reaction MoCp2Cl2* + Zn* → MoCp2Cl* + ZnCl* on Mo(110) / RPBE//rev-vdW-DF2 (remark: the path may rise further; the barrier may be far too high, as the path may not begin at the reactant's lowest pose; only an estimate, as no saddle converged) / barrier height from the separately adsorbed reactants 1.94 eV
WSi2 (I4/mmm), randomly placed W atoms on Si sites, 12.2 per 100 lattice sites, or 18% of the Si sites, atoms at rest, averaged over directions / PBEsol + Kubo-Greenwood (remark: not checked against measurements; the true value may be far higher, owing to localization; the host has few or slow carriers, so it may be off severalfold; spin-orbit coupling, which is left out, would probably raise it; a cell changed shape, which a film might not allow) / residual electrical resistivity 292 micro-ohm cm / specific residual resistivity of the defects ρ_0/c 24 μΩ cm per % of sites
a 4-atom Pt cluster on bare MgO(100), lowest form found, unreacted with the surface / HSE06+D3(BJ)//r2SCAN+rVV10 (remark: the same calculation in r2SCAN+rVV10 missed its lab check) / E_b/n relative to isolated adatoms (positive = attractive) 1.05 eV / per-atom atomisation energy of the adsorbed cluster into gas-phase atoms, leaving the clean slab 3.63 eV / energy required to break up into separate 2- and 2-atom clusters on the surface 2.94 eV
isolated Sr⁰–Nb⁰ atom pair, lowest electronic state found, unrestricted calculation / scalar-relativistic MP2 (remark: unlike r2SCAN's) / number of spin-up minus spin-down electrons with the atoms 1.8 Å apart 1 / number of spin-up minus spin-down electrons with the atoms 2 Å apart 1
fully strained (unrelaxed in-plane) epitaxial Ta layer on W(100) / rev-vdW-DF2 (remark: the same calculation in r2SCAN+rVV10 missed its lab check on wetting) / energy per atom to add ML 1, referenced to strain-free bulk metal (negative if wetting) -0.67 eV / film growth energy per atom for monolayer 2, referenced to the relaxed bulk metal -0.16 eV / film growth energy per atom for monolayer 3, referenced to the relaxed bulk metal -0.15 eV / difference in surface energy between the 1 ML-covered and clean substrate, film atoms referenced to the bulk metal -1.06 J m⁻² / energy released per atom on forming the first monolayer from free gas-phase atoms (positive if exothermic) 8.92 eV / energy of the substrate-capped first monolayer relative to the uncapped overlayer, per film atom 0.56 eV
Si in place of one Rh atom 0.2 Å below the Al/Rh-terminated RhAl(110) surface / rev-vdW-DF2 (remark: this method missed its lab check on pure metals) / substitution energy of Si for Rh relative to bulk Si and bulk Rh 1.56 eV / energy of segregation from the corresponding site 4.3 Å deep to this site (negative if favorable) -1.89 eV
WCl4⁻ + S dissociation channel of isolated WSCl4⁻ / ωB97M-V//ωB97X-D3(BJ) (remark: not checked against measurements; unsure, as CCSD(T) disagrees) / energy of dissociation at 0 K 5.04 eV
gas-phase dissociative ionization e⁻ + MoO2Cl(OiPr) → MoOCl(OiPr)⁺ + O + 2 e⁻ / ωB97M-V//ωB97X-D3(BJ) (remark: not checked against measurements) / thermochemical threshold at 0 K 14.14 eV
an O vacancy near the interface of amorphous SiO2 on amorphous InGaZnO4 (model 2), 1.7 Å into the amorphous SiO2 from interface 1, at a site bonded to 2 Si, Fermi level at the VBM of amorphous InGaZnO4, against O2 molecules / r²SCAN (remark: one site in one model; a nearby site is lower; a lower state of another sort isn't counted; includes a wider rearrangement of the stack; not converged with the cell's size; not checked against measurements) / defect formation energy in charge state +1 4.84 eV
NH2 on NH/Rh(111) at a precoverage of 4.0 NH/nm², lateral cell area: 1.01 nm² / rev-vdW-DF2 / nearest-neighbour N_ads–Rh_surf distance 2.07 angstrom / intra-adsorbate N–H bond length 1.02 angstrom
Si-O bond breaking by H3PO4(aq) in SiO2 modeled as a Si(OH)3-OSiH3 cluster, explicit solvation by 3 further H2O, 1 mol dm⁻³ etchant, by an associative mechanism / ωB97M-V/SMD//B3LYP-D4 (remark: this method missed its lab check) / gas-phase ΔE_el part of the activation Gibbs energy at 25 °C -37.4 kJ mol⁻¹ / solvation contribution to the Gibbs free energy of activation (implicit solvent, 25 °C) 27.1 kJ mol⁻¹ / zero-point component ΔE_ZPE of the Gibbs activation energy at 25 °C 16.6 kJ mol⁻¹ / ΔH‡_thermal (25 °C, excl. ZPE) -4.9 kJ mol⁻¹ / ΔG‡ − ΔH‡ at 25 °C (entropic term, −TΔS‡) 68.0 kJ mol⁻¹
low-density non-crystalline InGaZnO4 (mass density 4.75 g/cm³), In atom (bonded to 5 O at 2.04 to 2.27 Å), undefected host, quenched structure no. 4 / HSE06 on r2SCAN geometries (remark: such values missed their lab check, which had only other elements; a learned potential made the glass) / ¹¹⁵In C_Q 256 MHz
PH3/a-HfO2 (6.7 F nm⁻²), non-dissociative adsorption, θ = 0.84 nm⁻² / r2SCAN+rVV10 (remark: one small patch, and a learned potential made the glass; the surface is metastable, as it has a lower form; a bond of the surface opens) / shortest interfacial P-Hf bond, adsorbate P to substrate Hf 2.83 angstrom / largest change in P–H bond distance upon adsorption -0.013 angstrom
NF3/hydroxylated m-ZrO2(-111), bridging OH density 4.5 nm⁻², non-dissociative adsorption, θ = 0.75 nm⁻² / HSE06-D3//r2SCAN+rVV10 (remark: not checked against measurements; at best metastable, as a reacted form is lower in r2SCAN+rVV10) / adsorption energy (negative if bound) -0.37 eV
Ru(0001)-p(2×2)-O (θ = 1/4, hcp sites), surface O atom (bonded to 3 Ru, and to Hf of the adsorbate; 0.5 Å above the adsorbate-free surface's top heavy atom) beside the adsorbed product of the step HfCl4 → HfCl3* + Cl*, surface concentration Γ = 0.99 nm⁻² / r2SCAN ΔSCF on r2SCAN+rVV10 geometries (remark: its lab check passed, but had no case like this; the product may have lower forms) / O 1s BE (vs. E_F, one-point calibration to experiment) 530.16 eV
the gas-phase reaction [Mg(iBu)2]2 → 2 Mg(iBu)2 / a collision-limit estimate on ωB97M-V//PBE0-D3(BJ) (remark: not checked against measurements) / upper-bound log10 k(p→∞) at 200 °C, with k in s⁻¹ 8.2 / upper-bound log10 k(p→∞) at 300 °C, with k in s⁻¹ 10.2 / upper-bound log10 k(p→∞) at 400 °C, with k in s⁻¹ 11.6